DFT results

[r2SCAN+rVV10] clean (0001) facet of Ru, reaction Ru(tmm)(CO)3 → Ru(tmm)(CO)2* + CO* (Ru(tmm)(CO)3 = tricarbonyl(trimethylenemethane)ruthenium) at a full inhibitor layer of dichlorodimethylsilane (bound by SiMe2Cl2 → SiC2H5Cl2* + ½ H2; 2.5 per nm²), less one molecule per cell,, 1.57 nm² of surface per supercell (remark: the inhibitors move aside, over an unknown barrier): reacting Ru-C distance at the transition state (shorter of two) = 1.92 Å, reacting Ru-C distance at the transition state (longer of two) = 2.24 Å, reacting Ru-Ru distance at the transition state = 2.72 Å